Calculated properties

DFT (PBE) gives the (100) surface of CsCl-type HfRu a specific surface energy of 2.47 J m-2.

r2SCAN meta-GGA gives Zr2Os3Ir in No. 194 (species: O2) a −ΔE_rxn for O2 uptake of 9.95 eV per molecule and an O2 uptake by weight in the first reaction step of 3.4 %.

r2SCAN+rVV10 gives Th2Ge2Te in I4/mmm an E_f of -0.93 eV/atom.

r2SCAN meta-GGA gives BaZn2S3 in No. 63 a mass density of 4.24 g/cm3, an energy relative to competing phases of 113 meV atom⁻¹ and a cohesive energy of the solid of 3.66 eV/atom.

HSE (33% exact exchange) defect and phase energies in mass action predicts that zinc-doped GaAs with a dopant concentration of 10^20.2 cm⁻³, annealed at 500 °C after growth at 1000 °C, an anion share of 0.55 and a hydrogen partial pressure of 10^−2 bar has a supersaturation expressed as a chemical potential difference of -0.0359 eV.

r2SCAN meta-GGA gives TmIn2 in No. 65 (remark: 4f moments left out) a magnetic moment per atom of 0.00 μB per atom.

r2SCAN+rVV10 predicts that LaPd3Se4 in Pm-3n has a cell volume per atom of 21.9 Å^3/atom.

r2SCAN meta-GGA predicts that LiCrNH in No. 123 has a theoretical E_gap of 0.00 eV.

DFT (PBEsol) gives ZrNiP in P-6m2 a magnetic moment per atom of 0.00 μB per atom.

DD-r2SCANH with spin-orbit coupling predicts that Ba3V2O8 in No. 166 has a bandgap difference (lowest direct − fundamental, DD-r2SCANH) of 0.18 eV.

r2SCAN+rVV10 gives the (10-14) surface of La2Rh3Ga in No. 166 a specific surface energy of 1.59 J m-2.

r2SCAN meta-GGA predicts that Heusler Co2ZrSn in No. 225 has a lowest E_f (antisite pair) of 2.88 eV.